| Crystal | Symmetry | System | Functional | Remark | Result |
|---|---|---|---|---|---|
| alpha-quartz SiO2 | #154 | boron–sodium defect pair (B_Si–Na_i), charge +1, spin 1/2, about C1 symmetry, nucleus: Na with 6 O at 2.20 to 2.62 Å, part of the defect, 2.26 Å from the atom with the most spin | HSE | not fully relaxed; the isotropic part lacks core polarization | a_iso(²³Na) -4.80 MHz; anisotropic HFCC b for Na-23 (A_parallel = a + 2b) 0.97 MHz |
| gas-phase abstraction Co(EtCp)2 + H → Co(cyclo[C(CHCH3)CHCHCHCH])(EtCp) + H2 | - | - | ωB97X-D3(BJ) | - | 298 K reaction entropy at 1 bar 32.0 J/(mol K); vibrational zero-point term in Δ_rH -7.3 kJ mol⁻¹ |
| clean p(2×2)-reconstructed Si0.5Ge0.5(100) surface with asymmetric dimers | - | surface Ge atom (bonded to 2 Si and Ge, and to Ti of the adsorbate; 0.3 Å below the adsorbate-free surface's top heavy atom; one of 2 alike) beside reacted TiCl4 (split into Cl3Ti (on Ge and Si) and Cl (on Si)), coverage = 0.82/nm2 | r2SCAN ΔSCF on r2SCAN+rVV10 geometries | its lab check passed, but had no case like this; one random arrangement of the alloy; a 3p hole stands in for the 3d one; other products may be lower | Ge 3d5/2 binding energy (referenced to the vacuum level of the adsorbate-free surface, calibrated to one measured line) 33.69 eV; ΔBE(Ge 3d5/2) vs. the substrate peak -0.23 eV; initial-state component of the Ge 3d5/2 binding energy shift with respect to the substrate line -0.12 eV; Ge 3d5/2 final-state shift vs. the substrate line -0.11 eV |
| stibnite Sb2S3 | - | substitutional rhenium on the antimony site (ReSb), 4c site, 6-fold coordinated by sulfur, average site–S distance 2.84 Å | DD-RSH-CAM | this charge state isn't settled | nearest-neighbour distance d_NN of Re (neighbour: S), charge -1 2.36 Å; rhenium displacement from the lattice site in the -1 charge state 0.11 Å; nearest-neighbour distance d_NN of Re (neighbour: S), charge -2 2.36 Å; rhenium displacement from the lattice site in the -2 charge state 0.12 Å; nearest-neighbour distance d_NN of Re (neighbour: S), charge -3 2.34 Å; rhenium displacement from the lattice site in the -3 charge state 0.11 Å |
| freestanding HfO2 membrane with (100) faces and 6 cation layers, derived from the centrosymmetric Pbcn polymorph | - | indexed with a = 4.9 Å, b = 5.7 Å, c = 5.2 Å, clean slab biaxially strained by -3% | HSE06 on r2SCAN+rVV10 geometries | this method missed its lab check; it may have no barrier to the lower form; only metastable; the k-mesh can miss a band edge | ionisation energy I from bulk E_v at the face with higher E_vac 9.05 eV; E_vac − E_VBM(bulk) on the side with the lower vacuum level 8.81 eV |
| monoclinic ZrO2 | #14 | substitutional vanadium on the zirconium site, charge -1, spin 1, about C1 symmetry, nucleus: O with 1 V at 2.13 Å and 3 Zr at 2.13 to 2.24 Å, 2.13 Å from the atom with the most spin | PBEsol on HSE06 geometries | - | ¹⁷O isotropic hyperfine coupling constant 2.14 MHz; uniaxial hyperfine constant b of the oxygen-17 nucleus (A∥ = a + 2b) -1.56 MHz; ¹⁷O quadrupole coupling constant -1.26 MHz; N↑ − N↓ in the atom's Voronoi cell 0.015 electrons |
| Ga-Zn-O in the amorphous phase (Ga:Zn at. ratio 2:1) | - | O atom (bonded to 3 Ga and 1 Zn; 3.63 Å from the defect) at interstitial H (charge +1; as a hydroxyl; nearest metals Ga at 2.4 Å, Zn at 2.5 Å, Ga at 2.5 Å, Ga at 2.6 Å and Zn at 3.3 Å) | LAK on r2SCAN geometries | such values missed their lab check; a learned potential made the glass | ¹⁷O quadrupolar coupling constant C_Q -2.49 MHz |
| Si(110), with one H on each top Si atom | - | ordered monolayer of the alkene C12H7F17 (Si-H* + R-CH=CH2 → Si-CH2CH2R*, R = 1H,1H,2H,2H-perfluorodecyl), 3.19 molecules per nm², 2 per cell | rev-vdW-DF2 | this kind of calculation missed its lab check; such changes were mostly too negative | coating-induced vacuum level shift without band bending 0.61 eV |
| amorphous Ga-Zn oxide (Ga:Zn = 1:5) | - | Zn atom (bonded to 4 O at 1.95 to 2.09 Å) (the higher in coupling of 2 such), defect-free, quenched sample 6 | r2SCAN with semicore states | such values missed their lab check; a learned potential made the glass | ⁶⁷Zn quadrupolar coupling constant C_Q 42.4 MHz |
| Rh(CH2CHCH2)(CO)2* → Rh(CH2CHCH)(CO)2* + H* step on RhSi(011) with Si termination, MnP prototype, axes b < a < c, and 20.2 Rh per nm² preadsorbed | - | cell cross-section 1.58 nm^2 | RPBE//rev-vdW-DF2 | an adsorbed state may be short-lived; it may split as it lands; the barrier may be too high, as the path starts above the reactants' lowest state | forward activation barrier from the adsorbed reactant 0.83 eV |
| As dangling bond backed by one each of As, Ga and In, with an Cl atom added, near the interface of Al2O3 on As-terminated In0.5Ga0.5As(001) | - | site in In0.5Ga0.5As, distance to interface 2 = 1.3 Å, lower (001) face with As termination, next to Al2O3 | HISS | one site in one model; the site was built around H, so may be tight; a lower structure may be missing; the passivant also bonds to other atoms; a nearby site is lower; a lower state of another sort isn't counted; not checked against measurements | E_pass (vs. Cl2 molecules, E_F at In0.5Ga0.5As midgap, exothermic if negative) -1.14 eV; HCl-based passivation reaction energy with 1/2 H2 by-product (negative if exothermic), Fermi energy at mid-gap of In0.5Ga0.5As -0.12 eV |
| m-phase HfO2(001) contacted on both sides by TaN(001) | - | O atom (bonded to 2 Hf at 1.90 to 1.95 Å with an angle of 140°; 2.5 Å from the defect's centre; 2.7 Å into the monoclinic HfO2(001) from the electrode's outer plane) at an O vacancy (1.9 Å into the monoclinic HfO2(001) from the electrode's outer plane) in a stack | r²SCAN | one small model of the interface; the stack has a lower, rebuilt form; atoms move off their sites | Bader partial charge q of oxygen (ground state) -1.26 e; number of screening electrons drawn onto the core-hole atom in states within roughly 1 eV of the Fermi energy 0.00 |
| Al2O3/InP(001) stack (In-terminated substrate) | - | P atom (bonded to 1 P at 2.16 Å and 3 In at 2.48 to 2.70 Å; bonded to the added P; 2.4 Å into the InP from the interface) at P on In's site (charge +2; 0.4 Å into the InP from the interface) in a stack | HSE06 ΔSCF | atoms' shifts narrowly missed their lab check; one small model of the interface; includes a wider rearrangement of the stack; atoms move off their sites | P 2p BE shift vs. the same atom without the defect 1.34 eV |
| In-Zn-O in the amorphous phase (In:Zn at. ratio 2:1) | - | In atom (with a share of the trapped electrons; neighbours O at 2.02, 2.06, 2.13 and 2.14 Å; nearest metal In at 3.05 Å; 3.73 Å from the defect) at an O vacancy (charge 0; the missing O was bonded to 3 In and 1 Zn; nearest metals In at 1.6 Å, Zn at 1.8 Å, In at 2.0 Å, In at 2.9 Å and In at 3.7 Å) | r²SCAN | such values missed their lab check, which had only other elements; a learned potential made the glass; includes a lasting rearrangement of the glass | ¹¹⁵In nuclear quadrupole coupling constant (C_Q) -288 MHz; EFG tensor asymmetry 0.79 |
| hydroxylated α-Al2O3(0001) with 15.3 bridging OH/nm² | - | reaction O-H* + Si(OEt)4 → O-Si(OEt)3* + EtOH (first ligand exchange), periodic surface cell, 1.37 nm² | RPBE//r2SCAN+rVV10 | r2SCAN+rVV10 missed its lab check on barriers; a lower path may exist | activation barrier, largest rise from a minimum to a saddle 1.66 eV; backward barrier, largest climb from a minimum to a saddle 1.48 eV |
| wurtzite AlN | - | beryllium–zinc defect pair (BeAl–ZnAl), charge +1, spin 3/2, about Cs symmetry, nucleus: Al with 4 N at 1.87 to 1.89 Å, 1.89 Å from the atom with the most spin | PBEsol on HSE06 geometries | a lower, rearranged state exists; a state with opposed spins is lower; the ground state is unsure; not a gapped ground state in this method; the isotropic part lacks core polarization | isotropic hyperfine parameter a for ²⁷Al -6.17 MHz; ²⁷Al dipolar hyperfine coupling b (A_∥ = a_iso + 2b) 0.24 MHz |